Calculated properties

CrClF2 [P42/mnm] by r²SCAN+U → largest altermagnetic splitting 0.56 eV, mean altermagnetic splitting 0.114 eV, lead of the best altermagnetic order over the best other 4.8 meV per magnetic atom
sodium tetrafluoroferrate [P21212] by r²SCAN+U → largest altermagnetic splitting 0.14 eV, mean altermagnetic splitting 0.026 eV, lead of the best altermagnetic order over the best other 0.0 meV per magnetic atom
Mg4Ni2TiO8 [I4/mmm] by r²SCAN+U → largest altermagnetic splitting 0.34 eV, mean altermagnetic splitting 0.050 eV, lead of the best altermagnetic order over the best other 32.5 meV per magnetic atom
CoBrCl [Pmn21] by r²SCAN+U → largest altermagnetic splitting 0.24 eV, mean altermagnetic splitting 0.045 eV, lead of the best altermagnetic order over the best other 8.1 meV per magnetic atom
NaMn2SbTe [P4mm] by r2SCAN → largest altermagnetic splitting 0.71 eV, mean altermagnetic splitting 0.214 eV, lead of the best altermagnetic order over the best other 0.3 meV per magnetic atom
CsMnCrF6 [Imma] by r²SCAN+U → largest altermagnetic splitting 0.11 eV, mean altermagnetic splitting 0.027 eV, lead of the best altermagnetic order over the best other 0.0 meV per magnetic atom
Li2FeAlO4 [C2221] by r²SCAN+U → largest altermagnetic splitting 0.15 eV, mean altermagnetic splitting 0.017 eV, lead of the best altermagnetic order over the best other 1.6 meV per magnetic atom
CsMnHO [Ima2] by r2SCAN → largest altermagnetic splitting 0.12 eV, mean altermagnetic splitting 0.013 eV, lead of the best altermagnetic order over the best other 5.0 meV per magnetic atom
NaPrTc2O6 [R32] by r2SCAN → largest altermagnetic splitting 0.11 eV, mean altermagnetic splitting 0.024 eV, lead of the best altermagnetic order over the best other 78.3 meV per magnetic atom
manganese(II) chloride [Pnnm] by r²SCAN+U → largest altermagnetic splitting 0.38 eV, mean altermagnetic splitting 0.090 eV, lead of the best altermagnetic order over the best other 13.1 meV per magnetic atom
Ba2Sr2Cu3FeO8 [P-4m2] by r2SCAN → largest altermagnetic splitting 0.27 eV, mean altermagnetic splitting 0.044 eV
Fe2CrBr6 [P21/c] by r²SCAN+U+rVV10 → largest altermagnetic splitting 0.04 eV, mean altermagnetic splitting 0.015 eV, lead of the best altermagnetic order over the best other 0.5 meV per magnetic atom
Ni4CrCl10 [Pnnm] by r²SCAN+U+rVV10 → largest altermagnetic splitting 0.17 eV, mean altermagnetic splitting 0.068 eV
KMnFeF7 [C2/c] by r²SCAN+U → largest altermagnetic splitting 0.24 eV, mean altermagnetic splitting 0.060 eV, lead of the best altermagnetic order over the best other 3.5 meV per magnetic atom
CsMn2SbS [I4mm] by r²SCAN+rVV10 → largest altermagnetic splitting 0.71 eV, mean altermagnetic splitting 0.296 eV, lead of the best altermagnetic order over the best other 1.1 meV per magnetic atom
manganese dioxide [P21/c] by r2SCAN → largest altermagnetic splitting 0.29 eV, mean altermagnetic splitting 0.048 eV, lead of the best altermagnetic order over the best other 6.9 meV per magnetic atom
BaFe2S4 [I422] by r2SCAN → largest altermagnetic splitting 0.34 eV, mean altermagnetic splitting 0.024 eV, lead of the best altermagnetic order over the best other 11.6 meV per magnetic atom
orthorhombic perovskite ytterbium chromite by r²SCAN+U → largest altermagnetic splitting 0.13 eV, mean altermagnetic splitting 0.016 eV, lead of the best altermagnetic order over the best other 0.3 meV per magnetic atom
NaVF3 [R3c] by r²SCAN+U → largest altermagnetic splitting 0.01 eV, lead of the best altermagnetic order over the best other 1.5 meV per magnetic atom
Cs2ZnCo2Te4 [P42/nnm] by r²SCAN+rVV10 → largest altermagnetic splitting 0.46 eV, mean altermagnetic splitting 0.084 eV, lead of the best altermagnetic order over the best other 1.2 meV per magnetic atom
FeCrO(PO4) [C2/c] by r²SCAN+U → largest altermagnetic splitting 0.61 eV, mean altermagnetic splitting 0.088 eV, lead of the best altermagnetic order over the best other 7.9 meV per magnetic atom
yttrium chromite [Pnma] by r²SCAN+U → largest altermagnetic splitting 0.11 eV, mean altermagnetic splitting 0.020 eV, lead of the best altermagnetic order over the best other 8.1 meV per magnetic atom
MoBr2Cl [Fddd] by r²SCAN+U+rVV10 → largest altermagnetic splitting 0.20 eV, mean altermagnetic splitting 0.043 eV, lead of the best altermagnetic order over the best other 3.2 meV per magnetic atom
iron(III) niobate [I41md] by r²SCAN+U → largest altermagnetic splitting 0.61 eV, mean altermagnetic splitting 0.102 eV, lead of the best altermagnetic order over the best other 28.1 meV per magnetic atom
Fe2GeO4F [C2/c] by r²SCAN+U → largest altermagnetic splitting 0.37 eV, mean altermagnetic splitting 0.099 eV, lead of the best altermagnetic order over the best other 8.0 meV per magnetic atom
CaMn2Cu3P3 [Amm2] by r2SCAN → largest altermagnetic splitting 0.69 eV, mean altermagnetic splitting 0.118 eV, lead of the best altermagnetic order over the best other 33.0 meV per magnetic atom
IrO2F2 [I41md] by r2SCAN → largest altermagnetic splitting 0.16 eV, mean altermagnetic splitting 0.037 eV, lead of the best altermagnetic order over the best other 18.5 meV per magnetic atom
BaMnO2 [Ima2] by r2SCAN → largest altermagnetic splitting 0.16 eV, mean altermagnetic splitting 0.024 eV, lead of the best altermagnetic order over the best other 34.7 meV per magnetic atom
Ba2ZrMoO6 [P42/mmc] by r²SCAN+U → largest altermagnetic splitting 0.21 eV, mean altermagnetic splitting 0.048 eV, lead of the best altermagnetic order over the best other 8.9 meV per magnetic atom
Li3Co2TaO6 [Fddd] by r²SCAN+U → largest altermagnetic splitting 0.21 eV, mean altermagnetic splitting 0.039 eV, lead of the best altermagnetic order over the best other 3.2 meV per magnetic atom
spherocobaltite (cobalt carbonate) by r²SCAN+rVV10 → largest altermagnetic splitting 0.13 eV, lead of the best altermagnetic order over the best other 4.6 meV per magnetic atom
Co2Ge3S8 [I-4] by r2SCAN → largest altermagnetic splitting 0.61 eV, mean altermagnetic splitting 0.138 eV, lead of the best altermagnetic order over the best other 0.4 meV per magnetic atom